DFT results

Calculations on Al₄GaYN₆ (space group Cm, no. 8) with DFT-PBE yield a computed E_g (direct) of 3.008 eV.

With PBEsol+D3(BJ), we obtain for AlBaGe (space group P6̄m2, no. 187) a wavenumber of the lowest-lying optical phonon at the Brillouin zone centre (negative if imaginary) of 62.66 1/cm.

With DFT (LDA), we obtain for Pd₂CoRuSi₈ (space group P2/m, no. 10) a DOS near E_F (about ±0.4 eV) of 0.265 states/eV per atom.

When GeSSe (β) is measured, the density is 3.6 g/cm³ (phase obtained by shock compression). Calculations on GeSSe (space group C2, no. 5) (I212121 configuration) with DFT-PBEsol yield a length of lattice vector a of 8.053 Å, a lattice constant b of 9.310 Å, a unit-cell parameter c of 5.590 Å, a density of 4.042 g/cm³ and a ⟨d_NN⟩ of 2.282 Å.

Calculations on CdPb₃Te₄ (space group I4/mmm, no. 139) with DFT (LDA) (remark: doubtful: it includes the strain energy of another functional's geometry) yield an energy relative to the P4/mmm ordering of -1.008 meV/atom.

Calculations on ZnMn₄O₈ (space group C2/m, no. 12) ((001) plane strained biaxially by +1.6%) with CHGNet 0.3.0 (machine-learned potential) yield a V/N of 12 Å3/atom.

Calculations on tetragonal Zr₂Cu with DFT-PBE yield a DOS near E_F (about ±0.2 eV) of 0.611 states/eV per atom and an avg. Fermi velocity v_F of 4.007 10⁵ m/s.

With PET-OMAD-S (machine-learned potential), we obtain for In6AlAs7 (space group I-4m2) a formation energy of -0.2 eV atom⁻¹.

With DFT-PBE, we obtain for Fe₄TbC₄ (space group P4₂/nmc, no. 137) a V/N of 9 Å3/atom.

With DFT-r2SCAN, we obtain for VMnBa₂O₆ (space group Fm3̄m, no. 225) a magnetic moment of 0.4 μ_B/atom.

Calculations on Zn₃Mg₂O₅ (space group Cm, no. 8) ((001) plane strained biaxially by -1.2%) with DFT-r2SCAN yield an elastic strain energy of 1.636 meV/atom and a mean in-plane stress σ_∥ (positive = tensile) of -1.762 GPa.

Calculations on TaTiPb₂O₆ (space group I4/m, no. 87) with DFT-PBEsol yield a density of 9.710 g/cm³, a ⟨d_NN⟩ of 2.132 Å, a length of lattice vector a of 5.621 Å, a unit-cell parameter c of 8.002 Å and an average distance from the Pb site to its 8 nearest neighbors of 2.748 Å.